compound	space group	method	volume [Å³/atom]
ZrV2N	P4/nmm, tetragonal	DFT-PBEsol	12.7